Formula	Symmetry	Theory	Result	experiment
Cr$_3$NiH$_4$	P4/mmm	r²SCAN	largest local moment 2.38 Bohr magnetons; volume magnetization μ$_{0M}$ 0.00 T; Fermi-level spin polarization magnitude 0.0 %; ferromagnetic stabilization energy relative to the lowest competing magnetic order -108 meV per magnetic atom	-
CaMnZnP2	P21/m	r²SCAN	largest local moment 3.84 Bohr magnetons; volume magnetization μ$_{0M}$ 0.00 T; ferromagnetic stabilization energy relative to the lowest competing magnetic order -307 meV per magnetic atom	-
Ca$_2$ScSi$_2$	P4/mbm	r²SCAN	largest local moment 0.18 Bohr magnetons; volume magnetization μ$_{0M}$ 0.00 T; Fermi-level spin polarization magnitude 0.0 %; ferromagnetic stabilization energy relative to the lowest competing magnetic order -1 meV per magnetic atom	-
TlFeSe2	I-4m2	r²SCAN	largest local moment 3.43 Bohr magnetons; volume magnetization μ$_{0M}$ 0.00 T; ferromagnetic stabilization energy relative to the lowest competing magnetic order -441 meV per magnetic atom	TlFeSe2 (C2/m): ordered moment = 2.1 μB (for Fe, moment perpendicular to chain)
CaYH3F	R3m	r²SCAN	largest local moment 0.07 Bohr magnetons; volume magnetization μ$_{0M}$ 0.07 T; Fermi-level spin polarization magnitude 44 %	-
Mn$_3$AgAu	P4/nmm	r²SCAN	largest local moment 4.02 Bohr magnetons; volume magnetization μ$_{0M}$ 0.00 T; Fermi-level spin polarization magnitude 0.0 %; ferromagnetic stabilization energy relative to the lowest competing magnetic order -328 meV per magnetic atom	-
MnPd$_2$Te	Fm-3m	r²SCAN	largest local moment 4.32 Bohr magnetons; volume magnetization μ$_{0M}$ 0.00 T; Fermi-level spin polarization magnitude 0.0 %; ferromagnetic stabilization energy relative to the lowest competing magnetic order -40 meV per magnetic atom	-
LuCrSe$_3$	R3c	r2SCAN+rVV10	largest local moment 2.95 Bohr magnetons; volume magnetization μ$_{0M}$ 0.30 T; ferromagnetic stabilization energy relative to the lowest competing magnetic order 12 meV per magnetic atom	-